Computed values

Crystal; Space group; System; Functional; Remark; Result; experiment
dissociation of adsorbed Ti(NH3)I4 into adsorbed Ti(NH3)I3 and I on the N/Ti-terminated TiN(100) surface; -; -; harmonic transition-state theory on optB88-vdW//rev-vdW-DF2; the same calculation in rev-vdW-DF2 missed its lab check on barriers; "lg(k_fwd/s⁻¹) at 200 °C 7.2; lg(k_fwd/s⁻¹) at 300 °C 8.1; lg(k_fwd/s⁻¹) at 400 °C 8.7; log10 kb (s⁻¹ per site, unit coverages) at 300 °C 9.8"; -
MoP (molybdenum phosphide); #187; neutral P vacancy, P chemical potential set to that of the pure element; r²SCAN+rVV10 on rescaled r²SCAN geometries; not checked against measurements; formation energy 3.32 eV; -
MoBr(CO)⁺ → CO⁺ + MoBr (gas phase); -; -; ωB97M-V//ωB97X-D3(BJ); not checked against measurements; dissociation energy (T = 0 K) 7.63 eV; -
the aqueous cleavage of the Si-O bond of Si(OH)2-O in the ring Si(OH)2O(Si(OH)2O) (a cluster model of strained SiO2) by acid hydrolysis with H3O⁺; -; 3 further explicit waters, etchant at 1 mol/L, associative path; ωB97M-V/SMD//B3LYP-D4; "this method missed its lab check; the vibrations don't confirm a saddle; probably too high, as the hydronium must stay beside the bond"; "free energy of activation ΔG_act (25 °C, max. rise from reactants or any prior minimum) 44.8 kJ/mol; log₁₀(k_TST/s⁻¹) per bond (25 °C, [etchant] = 1 M) 4.9; log k2 (Eyring, per bond, k2 in M⁻¹ s⁻¹, 25 °C, infinite dilution) 4.9"; -
SiH3F* ⟶ SiH2F* + H* dissociation on the mixed Ru/Si-terminated (110) facet of RuSi (CsCl type); -; -; harmonic transition-state theory on r²SCAN+rVV10//rev-vdW-DF2; "the same calculation in rev-vdW-DF2 missed its lab check on barriers; it probably has a faster way to split"; "lg(k_fwd/s⁻¹) at 200 °C 9.0; lg(k_fwd/s⁻¹) at 300 °C 9.8; lg(k_fwd/s⁻¹) at 400 °C 10.4; log10 kb (s⁻¹ per site, unit coverages) at 300 °C 9.9; reactive sticking coefficient at 300 °C (log10) 0.0"; -
Ag substituting for one Al atom in the top layer of Al/Co-terminated CoAl(110); -; -; BEEF-vdW on rescaled rev-vdW-DF2 geometries; the same calculation in rev-vdW-DF2 missed its lab check on pure metals; "substitutional formation energy E_form (Ag supplied by solid silver, Al removed to solid aluminum) 1.89 eV; energy of segregation from the corresponding site 4.1 Å deep to this site (negative if favorable) -1.15 eV"; -
the reaction Mo(CH2CHCH2)Cp(CO)2* + O* → Mo(CH2CCH2)Cp(CO)2* + OH* on Mo(321); -; -; optB88-vdW//rev-vdW-DF2; this method puts whole depositions too far uphill; reaction energy E_rxn, non-interacting separate adsorbates 0.19 eV; -
adsorbed N2 on Al-terminated Al3Ti(110); -; -; r²SCAN+rVV10//rev-vdW-DF2; the same calculation in rev-vdW-DF2 missed its lab check on binding energies; "ΔG_ads (harmonic approximation, 200 °C, 10 Pa) 0.52 eV; ΔG_ads (harmonic approximation, 300 °C, 10 Pa) 0.78 eV; ΔG_ads (harmonic approximation, 400 °C, 10 Pa) 1.03 eV"; -
Si(110), with one H on each top Si atom; -; (dimethylamino)trimethylsilane adsorbed, 1.25 nm² cell; r²SCAN+rVV10; not checked against measurements; adsorption energy for molecular (undissociated) adsorption, negative if favourable -0.42 eV; -
Si-terminated (112) slab of tetragonal WSi2 with In substituted at one Si site 4.4 Å below the surface; -; -; rev-vdW-DF2; -; "perpendicular height of indium measured from the outermost atoms of the clean surface -4.33 Å; In displacement from the ideal lattice site 0.09 Å; shortest In–Si distance 2.67 Å; shortest In–W distance 2.68 Å; net Bader charge of In 0.22 e; greatest distance moved by a host atom 0.24 Å"; -
monoclinic HfO2; P21/c; Si on Hf's site next to a vacancy of Hf, charge -3, spin 1/2, about C1 symmetry, nucleus: Si with 4 O at 1.58 to 1.72 Å and 1 Hf at 2.84 Å, part of the defect, 3.41 Å from the atom with the most spin; PBEsol on HSE06 geometries; -; site spin magnetisation (Voronoi-cell integration) 0.000 electrons; -
the reaction OSiO* → SiO* + O* on Ru(10-15); -; -; harmonic transition-state theory on RPBE//rev-vdW-DF2; -; "lg(k_fwd/s⁻¹) at 200 °C 2.5; lg(k_fwd/s⁻¹) at 300 °C 4.3; lg(k_fwd/s⁻¹) at 400 °C 5.6; log10 kb (s⁻¹ per site, unit coverages) at 300 °C 1.7"; -
dissociation step CHOH(ad) → CH(ad) + OH(ad) on β-Mo2N(001) with mixed Mo/N termination; -; -; harmonic transition-state theory on r²SCAN+rVV10//rev-vdW-DF2; "the same calculation in rev-vdW-DF2 missed its lab check on barriers; the saddle has no imaginary mode on a rigid slab"; log10 kb (s⁻¹ per site, unit coverages) at 300 °C -4.6; -
ZrB2 (zirconium diboride); #191; -; DFT (r2SCAN); -; bulk modulus B 243 GPa; bulk modulus = 218 GPa
reaction ScCp2Cl* + H* → ScCpCl* + CpH* on Al/Sc-terminated Al3Sc(111); -; -; harmonic transition-state theory on rev-vdW-DF2; "this method missed its lab check on barriers; DFT didn't follow the whole path; an earlier saddle may be higher"; "base-10 logarithm of the per-site forward rate constant in s⁻¹ at 200 °C and unit coverages 6.4; base-10 logarithm of the per-site forward rate constant in s⁻¹ at 300 °C and unit coverages 7.4; base-10 logarithm of the per-site forward rate constant in s⁻¹ at 400 °C and unit coverages 8.2; log10 kb (s⁻¹ per site, unit coverages) at 300 °C 9.0"; -
gas-phase dissociative ionization e⁻ + MoO2(NEt2) → MoO2⁺ + NEt2 + 2 e⁻; -; -; r²SCAN-D4//ωB97X-D3(BJ); not checked against measurements; thermochemical threshold Eth(0 K) 12.42 eV; -